Calculated properties

| Crystal | Space group | Theory | Result |
|---|---|---|---|
| Zr4CN3 | Pm-3m | r2SCAN | ⟨V_Bader⟩(Zr) 11.5 Å³; ⟨V_Bader⟩(C) 14.2 Å³; ⟨V_Bader⟩(N) 12.8 Å³ |
| KNaRuCl6 | P-31c | r2SCAN+rVV10 | ⟨V_Bader⟩(K) 21.3 Å³; ⟨V_Bader⟩(Na) 9.2 Å³; ⟨V_Bader⟩(Ru) 12.5 Å³; ⟨V_Bader⟩(Cl) 33.1 Å³ |
| Ba8Au3In2 | Cmmm | r2SCAN | ⟨V_Bader⟩(Ba) 35.5 Å³; ⟨V_Bader⟩(Au) 46.1 Å³; ⟨V_Bader⟩(In) 65.3 Å³ |
| YSc5In2 | Pbam | r2SCAN | ⟨V_Bader⟩(Y) 20.6 Å³; ⟨V_Bader⟩(Sc) 17.6 Å³; ⟨V_Bader⟩(In) 41.1 Å³ |
| LaCu4P3 | P4/nmm | r2SCAN | ⟨V_Bader⟩(La) 19.7 Å³; ⟨V_Bader⟩(Cu) 12.3 Å³; ⟨V_Bader⟩(P) 18.0 Å³ |
| ScCo2B6 | Immm | r2SCAN | ⟨V_Bader⟩(Sc) 9.8 Å³; ⟨V_Bader⟩(Co) 9.0 Å³; ⟨V_Bader⟩(B) 7.9 Å³ |
| Y4Ir3Ga | Pmm2 | r2SCAN | ⟨V_Bader⟩(Y) 15.8 Å³; ⟨V_Bader⟩(Ir) 29.6 Å³; ⟨V_Bader⟩(Ga) 24.0 Å³ |
| La2Pd5Zn5 | Pmmm | r2SCAN | ⟨V_Bader⟩(La) 22.0 Å³; ⟨V_Bader⟩(Pd) 19.4 Å³; ⟨V_Bader⟩(Zn) 15.2 Å³ |
| ZrCoP | Pnma | r2SCAN | ⟨V_Bader⟩(Zr) 12.8 Å³; ⟨V_Bader⟩(Co) 11.9 Å³; ⟨V_Bader⟩(P) 16.7 Å³ |
| BaCa2LaNi | P4/mmm | r2SCAN | ⟨V_Bader⟩(Ba) 44.1 Å³; ⟨V_Bader⟩(Ca) 21.0 Å³; ⟨V_Bader⟩(La) 46.7 Å³; ⟨V_Bader⟩(Ni) 49.7 Å³ |
| Ti2NiB2 | P4/mbm | r2SCAN | ⟨V_Bader⟩(Ti) 8.8 Å³; ⟨V_Bader⟩(Ni) 13.0 Å³; ⟨V_Bader⟩(B) 10.5 Å³ |
| NiSnSbO6 | C2/c | r2SCAN+U | ⟨V_Bader⟩(Ni) 9.5 Å³; ⟨V_Bader⟩(Sn) 10.0 Å³; ⟨V_Bader⟩(Sb) 9.1 Å³; ⟨V_Bader⟩(O) 12.5 Å³ |
| YCuZnSi2 | I-4m2 | r2SCAN | ⟨V_Bader⟩(Y) 15.3 Å³; ⟨V_Bader⟩(Cu) 14.5 Å³; ⟨V_Bader⟩(Zn) 14.0 Å³; ⟨V_Bader⟩(Si) 18.8 Å³ |
| Ba2V2F11 | P32 | r2SCAN+U | ⟨V_Bader⟩(Ba) 24.9 Å³; ⟨V_Bader⟩(V) 7.3 Å³; ⟨V_Bader⟩(F) 15.2 Å³ |
| Fe2Ni9Sb | P4/mmm | r2SCAN | ⟨V_Bader⟩(Fe) 10.2 Å³; ⟨V_Bader⟩(Ni) 11.2 Å³; ⟨V_Bader⟩(Sb) 16.0 Å³ |
| Y2Ni5B4 | C2/m | r2SCAN | ⟨V_Bader⟩(Y) 14.4 Å³; ⟨V_Bader⟩(Ni) 13.0 Å³; ⟨V_Bader⟩(B) 8.9 Å³ |